First-principles data

[GFN1-xTB (tight binding)] ordered WSe1.5S0.5, isolated sheet, under an in-plane biaxial strain of +1%: lowest optical phonon at the zone centre (negative if imaginary) = 88.08 cm⁻¹
[DFT-PBE] ordered Mg0.5Zn0.5Br2 (space group #65): lowest optical phonon at the zone centre (negative if imaginary) = -49.37 cm⁻¹, mean electronic relative permittivity = 4.066
[Tersoff (force field)] alpha-GaN, (0001) plane strained biaxially by +1.5%: lowest optical phonon at the zone centre (negative if imaginary) = 151.8 cm⁻¹
[DFT-PBEsol] ScGaN2 (space group P3m1), on the lattice of InGaN2: lowest optical phonon at the zone centre (negative if imaginary) = 138.8 cm⁻¹
[PET-OMAD-S+D3(BJ) (machine-learned potential)] ordered Hf0.5Zr0.5Se2 (space group #164), (0001) plane strained biaxially by +2%: lowest optical phonon at the zone centre (negative if imaginary) = 34.04 cm⁻¹
[PET-OMat-S (machine-learned potential)] In2Zr3Sr3N2 (space group #115): lowest optical phonon at the zone centre (negative if imaginary) = -157.9 cm⁻¹
[Tersoff (force field)] ordered Si0.25Ge0.75 (space group #187), +1% [1-100] uniaxial strain: lowest optical phonon at the zone centre (negative if imaginary) = 75.54 cm⁻¹
[MACE-MPA-0 (machine-learned potential)] NbTaNa2O6 (space group #148): lowest optical phonon at the zone centre (negative if imaginary) = -121.3 cm⁻¹
[SevenNet-l3i5 (machine-learned potential)] MoTi (space group #65), -0.8% [010] uniaxial strain: lowest optical phonon at the zone centre (negative if imaginary) = 109.5 cm⁻¹
[PET-OMat-S (machine-learned potential)] cubic Laves phase Pt2Sr: lowest optical phonon at the zone centre (negative if imaginary) = 83.38 cm⁻¹
[PET-MAD-S 1.6 (machine-learned potential)] AlGa2P2As (space group #156): lowest optical phonon at the zone centre (negative if imaginary) = 66.88 cm⁻¹
[PET-OMAD-S (machine-learned potential)] AlLiPBr (space group #160): lowest optical phonon at the zone centre (negative if imaginary) = 52.93 cm⁻¹
[PET-OMat-S (machine-learned potential)] TaS2, isolated sheet, under an in-plane biaxial strain of +1%: lowest optical phonon at the zone centre (negative if imaginary) = 222.2 cm⁻¹
[DFT-PBEsol] cubic HfO2 (space group Fm-3m): lowest optical phonon at the zone centre (negative if imaginary) = 248.2 cm⁻¹, mean electronic relative permittivity = 5.314, long-wavelength refractive index (mean over directions) = 2.305, birefringence (extraordinary less ordinary index) = 0.000 [measured: HfO2 (phase not stated): electronic permittivity = 4 (from refractive index squared), refractive index = 1.95 (infrared)]
[PBE+D3(BJ)] MoSSe (space group #187), -0.8% [1-100] uniaxial strain: lowest optical phonon at the zone centre (negative if imaginary) = 33.75 cm⁻¹
[PET-OMat-S (machine-learned potential)] FeMnIn2O6 (space group #146) (remark: not the ground state): lowest optical phonon at the zone centre (negative if imaginary) = -449.4 cm⁻¹